formula  symmetry  case  functional  remark  energy of substitution [eV]
monoclinic In2Ga2Al3N7  #8  magnesium substitutional on aluminum (Mg_Al) (site 3 of 3), 1 in 6  r²SCAN  -  3.12
trigonal Ni2In3  #164  lutetium substitutional on indium (Lu_In) (11-fold site), 1 in 18  optB88-vdW  doubtful: it includes the strain energy of another functional's geometry  -0.69
tetragonal AgInTe2 (silver indium telluride)  #122  yttrium substitutional on silver (Y_Ag), 1 in 8  r²SCAN  doubtful  -0.75
Pd  Fm-3m  Cu substituting for Pd, 1 in 27  SevenNet-0 (machine-learned potential)  -  -0.21